PBE predicts that tetragonal Fe3C2 (I4/mmm, tetragonal) (+1% biaxial strain in the (001) plane) (remark: doubtful) has a strain energy per atom of 2.644 meV atom⁻¹. PBE gives ZrTiN2 (P-3m1) (on the lattice of ZrMoN2) a mean nearest-neighbor separation of 2.202 Å and an average of the 6 shortest interatomic distances from the Ti site of 2.145 Å. PBE predicts that monoclinic MgCdW2O8 (P2, monoclinic) (remark: doubtful) has an electron effective mass of 2.41 mₑ. r2SCAN gives Ag3AsS3 (R3c) (-1.2% biaxial strain in the (0001) plane) (remark: doubtful) an electron effective mass of 0.48 mₑ. PBEsol predicts that BaCaMn2Bi4 (P4mm) (+1% biaxial strain in the (100) plane) (remark: not the ground state) has a unit-cell parameter c of 11.11 Å, a D_calc of 8.108 g/cm3, a mean nearest-neighbor separation of 3.058 Å, a minimum distance from Ca to its nearest neighbors of 3.365 Å, a d_max from Ca to its first coordination shell of 3.476 Å and a strain along the (100) plane normal of -0.787 %. LDA gives tetragonal TaVSe5 (I4mm, tetragonal) (at 2 GPa) a D(E) averaged from about 0.2 eV below to about 0.2 eV above EF of 0.642 states/eV per atom. MACE-MPA-0 (machine-learned potential) predicts that orthorhombic Ti2WGe6 (C222, orthorhombic) has a bulk modulus K of 154 GPa. HSE06 predicts that Sn3SiS2Se6 (P-3m1) (on the lattice of Sn3GeS2Se6) has a calculated Eg (direct) of 1.464 eV.